Calculated properties

Within DFT (PBE), YAlO$_3$ [Pnma] is found to have a formation energy of -3.30 eV/atom. When YAlO3 (Pnma) is measured, the formation enthalpy is -1813.4 kJ/mol, or -3.7589 eV/atom (perovskite, 298 K).
Within DFT (PBEsol), LiSbTe$_2$ [R-3m] is found to have a formation energy of -0.45 eV/atom.